Calculated properties

According to LAK on r2SCAN geometries, an H atom (neighbours Ga at 1.72 Å (which has 3 O), Zn at 1.79 Å (3 O); nearest O at 2.72 and 2.74 Å) at an O vacancy holding one H (charge -1; as H on metal; the missing O was bonded to 2 In, 1 Ga and 1 Zn; nearest metals Zn at 1.9 Å, Ga at 2.0 Å, In at 2.6 Å, In at 2.8 Å and Ga at 3.2 Å) in InGaZnO$_4$ (amorphous, low density, 5.53 g/cm³) (remark: such values missed their lab check, which had only other elements; a learned potential made the glass; metals trap two of the electrons, and in HSE06 such forms are almost never as stable as charge +1) has a quadrupolar coupling C_Q(²H) of 0.072 MHz and a η$_Q$ of 0.06.